Simulation summary

AgYPo2 [Imma]
functional: r2SCAN
DOS near EF (about ±0.4 eV): 0.158 states/eV per atom
ΔE vs. R3̄m order: 38.77 meV/atom

Pt4Ni3PdAu4Al4 [I4mm], on the lattice of Pt4Ni3PdAu4Ga4
functional: PBEsol
DOS near EF (about ±0.4 eV): 0.362 states/eV per atom

KHgF3 [Pm-3m]
functional: vdW-DF3-opt2
VRH shear modulus G: 12.23 GPa
Young's modulus (Voigt–Reuss–Hill average): 34.23 GPa
elastic constant C11: 98.21 GPa
elastic constant C12: 36.28 GPa
elastic constant C44: 5.80 GPa

SrLa2Te2F4 [I4/mmm], +2% uniaxial strain along [001]
functional: PBEsol
mean atomic volume: 20.6 Å^3/atom

BaCaHgP2 [Cmc21]
functional: PET-OMat-S (machine-learned potential)
mean atomic volume: 26.9 Å^3/atom

Ta₃Ti₄ [I4/mmm, No. 139]
functional: MACE-MPA-0 (machine-learned potential)
remark: doubtful: it relaxed to a cell whose proportions differ from the given one's by over 8%
mean atomic volume: 17.4 Å^3/atom

LaAsO₃ [R3m, No. 160]
functional: HSE06
formation enthalpy: -2.45 eV/atom

C₃₄H₂₀F₄O₂ [P1̄, No. 2], at 1.5 GPa
functional: rVV10
remark: without LO-TO splitting
highest phonon wavenumber at q = 0 (without LO–TO splitting): 3159 1/cm

Cd₃Hg₂SSe₄ [R3m, No. 160], +2% uniaxial strain along [0001]
functional: HSE06
calculated minimum direct band gap: 0.535 eV

Ru₄Ni₅ [I4/m, No. 87], on the lattice of Fe4Ni5
functional: r2SCAN
calculated energy band gap: 0.00 eV

PdPt₆Ni₅ [Immm, No. 71]
functional: PET-OMat-S (machine-learned potential)
VRH shear modulus G: 76.72 GPa
Young's modulus (Voigt–Reuss–Hill average): 205.2 GPa
isotropic Poisson ratio (VRH): 0.337
polycrystalline P-wave velocity: 4.437 km s⁻¹
transverse sound velocity vt of the polycrystalline aggregate: 2.198 km s⁻¹
θD from elastic constants: 307.1 K

CoNiIn₂ [P3m1, No. 156], on the lattice of AgNiIn2
functional: rSCAN
remark: doubtful
⟨vF⟩: 3.778 10⁵ m/s

Fe2Pt3Ni2 [Cm]
functional: PET-OMat-S (machine-learned potential)
bulk modulus K: 118 GPa

MnNiGe4 [P4/mmm]
functional: PET-OMat-S (machine-learned potential)
elastic constant C44: 37.86 GPa
isotropic Poisson ratio (VRH): 0.334
polycrystalline P-wave velocity: 4.763 km s⁻¹
transverse sound velocity vt of the polycrystalline aggregate: 2.376 km s⁻¹
θD from elastic constants: 319.4 K

YReNi4 [F-43m]
functional: r2SCAN+rVV10
DOS near EF (about ±0.2 eV): 0.775 states/eV per atom
electron spin polarization in an energy window around EF: -67.80 %
maximum local spin moment: 1.957 μ_B

Fe₂CoNi₄ [Imm2, No. 44]
functional: HISS
calculated energy band gap: 0.00 eV

CuNiCo2O4 [P2/m]
functional: SevenNet-l3i5 (machine-learned potential)
lowest ω_opt(Γ) (< 0 if imaginary): 104.2 1/cm

Sc3Cu2Hg [P4/mmm]
functional: PBEsol
mean atomic volume: 18.0 Å^3/atom

SrB₂O₃F₂ [P31m, No. 157]
functional: r2SCAN+rVV10
mean atomic volume: 9.7 Å^3/atom

HfCr₃N₂ [P4mm, No. 99]
functional: PBEsol
remark: doubtful
net magnetization: 0.42 μ_B/atom

AlO [Imm2], -1% biaxial strain in the (010) plane
functional: vdW-DF2
effective mass of electrons: 0.83 m_e

Ti2IrGa3 [R-3m], on the lattice of Hf2IrGa3
functional: HSE06
calculated energy band gap: 0.00 eV

SnZrGe2O8 [P-42m]
functional: MACE-MPA-0 (machine-learned potential)
lowest ω_opt(Γ) (< 0 if imaginary): -225.3 1/cm

YCo₂B₂ [I4/mmm, No. 139], on the lattice of YCo2P2
functional: r2SCAN-L
DOS near EF (about ±0.2 eV): 0.610 states/eV per atom